{"formula": "α-cristobalite SiO2(101) with a single-silanol density of 4.9 nm⁻²", "case": "band of the torsion of OH bonded to Si (mixed with the bend of OH bonded to Si; one mode per cell) at the reacting site after the step O-HfI3* + NH3 → O-HfI2(NH2)* + HI (earlier: HfI4 binds at O-H and loses I as HI), supercell cross-section 1.6 nm²", "xc": "rev-vdW-DF2", "remark": "not checked against measurements; the product may have lower forms", "per-cell infrared absorption intensity for light polarized normal to the surface [km/mol]": 0.5}
{"formula": "clean Si(001)-2×1", "case": "band of the scissor of SiH2 bonded to Cl and Ge (one mode per cell) at the reacting site after the step SiH3Cl(g) → SiH2Cl* + H* (at neighbouring atoms of two dimers in one row (bare Si and bare Ge)), 2.4 nm² cell", "xc": "rev-vdW-DF2", "remark": "not checked against measurements; the product may have lower forms", "per-cell infrared absorption intensity for light polarized normal to the surface [km/mol]": 23}